r2SCAN+SOC run on BaMgLa2O5 (Immm), cesium atom occupying a barium lattice site, 1 in 5 finished: substitution energy = 4.25 eV
optB88-vdW run on Hf3NbS8 (P-3m1), bromine atom occupying a sulfur lattice site (site 3 of 4), 1 in 24 (remark: doubtful: it includes the strain energy of another functional's geometry) finished: substitution energy = 0.47 eV
r2SCAN+SOC run on ordered Pt3Ge1.5Si0.5 (C2/m), gold atom occupying a platinum lattice site (next to 3 Ge, 5 Pt and 2 Si), 1 in 18 (remark: doubtful: it includes the strain energy of another functional's geometry) finished: substitution energy = 0.93 eV
HSE06 hybrid DFT run on tetragonal SrHfO3 (I4/mcm), Mo substituting for Sr, 1 in 8 (remark: doubtful: it includes the strain energy of another functional's geometry) finished: substitution energy = 7.24 eV
r2SCAN+rVV10 run on ZrNi2Si2 (I4/mmm), arsenic atom occupying a nickel lattice site, 1 in 10 finished: substitution energy = 2.88 eV
r2SCAN meta-GGA run on Ba4Pd3 (I-43d), Li substituting for Pd, 1 in 12 (remark: doubtful) finished: substitution energy = 1.62 eV
SevenNet-0 (machine-learned potential) run on Zr2Ti3Si4 (P21/c), gallium atom occupying a silicon lattice site (next to 1 Si, 5 Ti and 3 Zr), 1 in 16 finished: substitution energy = 0.86 eV
MACE-MPA-0 (machine-learned potential) run on Zn2TiO4 (P4322), platinum atom occupying a zinc lattice site (6-fold site), 1 in 8 finished: substitution energy = 3.85 eV
HSE06 hybrid DFT run on SiBiTe3, lead atom occupying a bismuth lattice site in a sheet, 1 in 6 (remark: doubtful: it includes the strain energy of another functional's geometry) finished: substitution energy = 0.38 eV
r2SCAN meta-GGA run on wolframite-type InVO4, sodium atom occupying an indium lattice site, 1 in 4 (remark: doubtful) finished: substitution energy = 3.08 eV
vdW-DF run on Cd3SnSe4 (I-42m), Li substituting for Sn, 1 in 4 (remark: doubtful: it includes the strain energy of another functional's geometry) finished: substitution energy = -1.74 eV
rVV10 run on Sn2GeS2Se4 (C2/m), vanadium atom occupying a tin lattice site, 1 in 6 finished: substitution energy = -0.92 eV